{"compound": "Ba6PtSb2", "space_group": "P31m", "system": "Ge substituting for Sb, 1 in 6", "method": "DFT (PBEsol)", "D(E) averaged from about 0.4 eV below to about 0.4 eV above E_F [states/eV per atom]": 0.879}